First-principles data

Q: What does AMSET without the carriers' screening of phonons (r2SCAN's bands fitted to HSE06's, with spin-orbit coupling) give for Ag2HgSiTe4 (Pc)?
A: The μh (AMSET, 600 K) is 20 cm2/V·s, the maximum p-type power factor at 600 K from AMSET is 9.4 μW/(cm K²), the AMSET-predicted Seebeck coefficient α at nh = 10¹⁹ cm⁻³ and T = 600 K is 353 uV/K, the maximum p-type thermoelectric figure of merit at 600 K (assumed κL) is 0.40, the μh (AMSET, 600 K, second-best axis) is 20 cm2/V·s and the inverse hole lifetime due to polar phonons in the impurity-free crystal at 600 K is 132.3 per ps.

Task: estimate the AMSET without the carriers' screening of phonons (r2SCAN's bands fitted to HSE06's, with spin-orbit coupling) result for CuAu3Ga2Al2Te8 (P2).
Answer: μh (AMSET, 600 K) 12 cm2/V·s, maximum p-type power factor at 600 K from AMSET 14.3 μW/(cm K²), AMSET-predicted Seebeck coefficient α at nh = 10¹⁹ cm⁻³ and T = 600 K 481 uV/K, maximum p-type thermoelectric figure of merit at 600 K (assumed κL) 0.62, μh (AMSET, 600 K, second-best axis) 9 cm2/V·s and inverse hole lifetime due to polar phonons in the impurity-free crystal at 600 K 103.2 per ps

Q: What does AMSET without the carriers' screening of phonons (r2SCAN's bands fitted to HSE06's, with spin-orbit coupling) give for Cu3Au3Ta2Te8 (R3m) (temperature: 600, bands: hse06, carriers: holes, doping: 19)?
A: The μh (AMSET, 600 K) is 156 cm2/V·s, the μh (AMSET, 600 K, second-best axis) is 162 cm2/V·s, the relative contribution of polar optical phonons to hole scattering in the pure crystal at 600 K is 88 %, the inverse hole lifetime due to polar phonons in the impurity-free crystal at 600 K is 20.0 per ps, the μh (p = 10¹⁹ cm⁻³, 600 K, AMSET) is 91 cm2/V·s and the electrical conductivity σ computed with AMSET for 10¹⁹ cm⁻³ hole doping at 600 K is 145 S/cm.

Task: estimate the AMSET without the carriers' screening of phonons (r2SCAN's bands fitted to HSE06's, with spin-orbit coupling) result for PbCu2O2 (C2/c) (temperature: 600, bands: hse06, carriers: holes, doping: 19).
Answer: μh (AMSET, 600 K) 1 cm2/V·s, μh (AMSET, 600 K, second-best axis) 1 cm2/V·s, relative contribution of polar optical phonons to hole scattering in the pure crystal at 600 K 96 %, inverse hole lifetime due to polar phonons in the impurity-free crystal at 600 K 485.1 per ps, μh (p = 10¹⁹ cm⁻³, 600 K, AMSET) 1 cm2/V·s and electrical conductivity σ computed with AMSET for 10¹⁹ cm⁻³ hole doping at 600 K 2 S/cm

Q: What does AMSET without the carriers' screening of phonons (r2SCAN's bands fitted to HSE06's, with spin-orbit coupling) give for KBa3Ce3PaAs8 (R-3m) (temperature: 600, bands: hse06, carriers: holes, doping: 19)?
A: The μh (AMSET, 600 K) is 4 cm2/V·s, the μh (AMSET, 600 K, second-best axis) is 4 cm2/V·s, the relative contribution of polar optical phonons to hole scattering in the pure crystal at 600 K is 96 %, the inverse hole lifetime due to polar phonons in the impurity-free crystal at 600 K is 185.9 per ps, the μh (p = 10¹⁹ cm⁻³, 600 K, AMSET) is 4 cm2/V·s and the electrical conductivity σ computed with AMSET for 10¹⁹ cm⁻³ hole doping at 600 K is 6 S/cm.

Q: What does AMSET without the carriers' screening of phonons (r2SCAN's bands fitted to HSE06's, with spin-orbit coupling) give for Pb4MgSe5 (C2/m) (temperature: 600, bands: hse06, carriers: holes, doping: 19)?
A: The μh (AMSET, 600 K) is 68 cm2/V·s, the μh (AMSET, 600 K, second-best axis) is 69 cm2/V·s, the relative contribution of polar optical phonons to hole scattering in the pure crystal at 600 K is 97 %, the inverse hole lifetime due to polar phonons in the impurity-free crystal at 600 K is 127.4 per ps, the μh (p = 10¹⁹ cm⁻³, 600 K, AMSET) is 63 cm2/V·s and the electrical conductivity σ computed with AMSET for 10¹⁹ cm⁻³ hole doping at 600 K is 102 S/cm.

Task: estimate the AMSET without the carriers' screening of phonons (r2SCAN's bands fitted to HSE06's, with spin-orbit coupling) result for CsCu3O2 (P-3m1) (temperature: 600, bands: hse06, carriers: holes, doping: 19).
Answer: μh (AMSET, 600 K) 2 cm2/V·s, μh (AMSET, 600 K, second-best axis) 3 cm2/V·s, relative contribution of polar optical phonons to hole scattering in the pure crystal at 600 K 99 %, inverse hole lifetime due to polar phonons in the impurity-free crystal at 600 K 786.7 per ps, μh (p = 10¹⁹ cm⁻³, 600 K, AMSET) 2 cm2/V·s and electrical conductivity σ computed with AMSET for 10¹⁹ cm⁻³ hole doping at 600 K 3 S/cm

Q: What does AMSET without the carriers' screening of phonons (r2SCAN's bands fitted to HSE06's, with spin-orbit coupling) give for Sr2MgBi2 (Cmc2_1) (temperature: 600, bands: hse06, carriers: holes, doping: 19)?
A: The μh (AMSET, 600 K) is 30 cm2/V·s, the μh (AMSET, 600 K, second-best axis) is 28 cm2/V·s, the relative contribution of polar optical phonons to hole scattering in the pure crystal at 600 K is 94 %, the inverse hole lifetime due to polar phonons in the impurity-free crystal at 600 K is 125.3 per ps, the μh (p = 10¹⁹ cm⁻³, 600 K, AMSET) is 27 cm2/V·s and the electrical conductivity σ computed with AMSET for 10¹⁹ cm⁻³ hole doping at 600 K is 43 S/cm.